{"formula": "trigonal AuBiSn", "sg": "P3m1", "case": "Li at the Sn position, site fraction 1/9", "xc": "r²SCAN", "remark": "doubtful", "ΔE_sub [eV]": -0.47}
{"formula": "Sn2PtSe6", "sg": "C2/m", "case": "P substituting for Se (next to 1 Pt and 2 Sn), 1 in 18", "xc": "HSE06", "remark": "doubtful: it includes the strain energy of another functional's geometry", "ΔE_sub [eV]": 1.89}
{"formula": "rhombohedral GaInN5Sc3", "sg": "R3m", "case": "Sn at the In position, site fraction 1/4", "xc": "PBEsol", "ΔE_sub [eV]": 0.06}
{"formula": "tetragonal AuNb2Ru2", "sg": "P4/mbm", "case": "Ni at the Au position, site fraction 1/6", "xc": "HSE06", "ΔE_sub [eV]": 0.82}
{"formula": "monoclinic LaP2", "sg": "Cc", "case": "Sr at the La position (site 3 of 4), site fraction 1/8", "xc": "HSE06", "remark": "doubtful: it includes the strain energy of another functional's geometry", "ΔE_sub [eV]": 2.10}
{"formula": "trigonal LaN2V", "sg": "P3_1", "case": "O at the N position, site fraction 1/18", "xc": "HSE06", "remark": "doubtful: it includes the strain energy of another functional's geometry", "ΔE_sub [eV]": -1.93}
{"formula": "rhombohedral CuK2Rb3Sb2", "sg": "R-3m", "case": "Ba at the Rb position (next to 3 Cu, 4 K, 4 Rb and 3 Sb), site fraction 1/12", "xc": "r²SCAN+D3(BJ)", "remark": "doubtful", "ΔE_sub [eV]": 0.48}
{"formula": "tetragonal NbW7", "sg": "P4/mmm", "case": "Hf at the Nb position, site fraction 1/4", "xc": "TM", "remark": "doubtful: it includes the strain energy of another functional's geometry", "ΔE_sub [eV]": 0.22}
{"formula": "tetragonal Al3As2P", "sg": "I-4m2", "case": "Zn at the Al position (next to 2 As and 2 P), site fraction 1/15", "xc": "PBEsol", "ΔE_sub [eV]": 1.38}
{"formula": "monoclinic O8SiTi3", "sg": "P2/m", "case": "Bi at the Si position, site fraction 1/4", "xc": "r²SCAN", "ΔE_sub [eV]": 6.13}
{"formula": "trigonal Ga5InS6", "sg": "P3m1", "case": "Al at the In position, site fraction 1/4", "xc": "LDA", "remark": "doubtful: it includes the strain energy of another functional's geometry", "ΔE_sub [eV]": -1.14}
{"formula": "monoclinic As2In5Sb3", "sg": "Cm", "case": "Se at the Sb position (site 2 of 3), site fraction 1/9", "xc": "PBEsol+D3(BJ)", "remark": "doubtful: it includes the strain energy of another functional's geometry", "ΔE_sub [eV]": -0.58}